Calculated properties

Within r2SCAN+SOC, Ta₂ZnAl (Amm2) (+1% biaxial strain in the (001) plane) is found to have a density of states within about 0.2 eV of the Fermi level of 0.435 states/eV per atom, a mean Fermi velocity of 3.999 10⁵ m/s, an energy relative to the unstrained cell of 3.380 meV/atom and a mean in-plane stress, positive in tension of 3.293 GPa. beta-SeO2 (Pmc21) (+1.6% biaxial strain in the (001) plane, other dimensions held) was studied in rVV10, where its theoretical band gap equals 3.21 eV. Within hybrid DFT (HSE06), VNbC (R3m) is found to have a formation energy of -0.49 eV per atom. ZrPd₂Sn (P6₃/mmc) was studied in PET-OMAD-S (machine-learned potential), where its formation energy equals -0.77 eV per atom. Within HSE06+BSE, strontium hexafluorotitanate (R3̄m) is found to have a binding energy of the lowest direct exciton of 2.924 eV, an energy of the lowest bright exciton of 4.477 eV and a refractive index at 589 nm with excitons of 1.663. As measured, Na3Sb (hexagonal, Na3As type, P63/mmc) has a band gap of 1.1 eV (n-type). cubic Na3Sb (Fm-3m) (+2.25% biaxial strain in the (001) plane) was studied in N12-SX, where its theoretical band gap equals 0.83 eV. Ga3AlP3Sb (R3m) was studied in DFT-PBEsol, where its elastic constant C33 equals 147.0 GPa, its elastic constant C44 equals 38.74 GPa, its highest zone-centre vibration of the computed cell equals 402.9 cm⁻¹, its Poisson's ratio (Hill average) equals 0.254, its Vickers hardness (empirical estimate) equals 6.600 GPa and its longitudinal speed of sound in a polycrystal equals 5.598 km/s. ZnO (P63mc) (+1% biaxial strain in the (11-20) plane, other dimensions held) was studied in hybrid DFT (HSE06), where its mean distance to the nearest neighbour equals 1.991 Å, its shortest distance from Zn to its first shell of neighbours equals 1.990 Å and its longest distance from Zn to its first shell of neighbours equals 1.996 Å.